{"compound": "a-InGaZnO4 model prepared by cooling at 3 K/ps", "system": "Zn atom (bonded to 4 O; 2.68 Å from the defect) at an O vacancy holding one H (charge -1; as H on metal; the missing O was bonded to 3 In; nearest metals In at 1.6 Å, In at 2.1 Å, In at 2.2 Å, Ga at 2.9 Å and Ga at 3.5 Å)", "method": "r²SCAN", "remark": "not checked against measurements; a learned potential made the glass; metals trap two of the electrons, and in HSE06 such forms are almost never as stable as charge +1; without the cell's charged background, about 0.2 eV higher per unit of positive charge; with the core hole its sign may differ", "initial-state Zn 1s binding energy relative to the average for zinc in the defect-free film [eV]": 0.56, "initial-state Zn 1s core-level binding energy shift relative to the same atom in the defect-free structure [eV]": 0.08}